formula; symmetry; theory; Vzz at the Cu nucleus [×10²¹ V/m²]; copper electric field gradient (EFG) asymmetry parameter; absolute value of eQV_zz/h at the copper nucleus [MHz]; highest-frequency Cu NQR line [MHz]
Sc2CuGa2; C2/m; r2SCAN; 3.21; 0.09; 17.1; 8.55